Calculated properties

HSE06 predicts that the (11-20) surface of wurtzite MgO (P6_3mc) (9.9 Å thick film) has a calculated band gap of 4.65 eV. As measured, bulk MgO (Fm-3m) has a band gap of 7.6 eV.
LDA+U predicts that a 2D slab of TiNiO2Br2 (Pmm2) (1 ML) has a calculated band gap of 0.29 eV.